Calculated properties

PbF₃ (space group Fm3̄m), (0 0 1) facet, t_film = 4.5 Å
functional: r2SCAN
E_surf: 0.26 J m-2

LaVO₄ (lanthanum vanadate) (space group I4₁/a), (0 0 1) facet, t_film = 14.8 Å
functional: HSE06
E_surf: 0.61 J m-2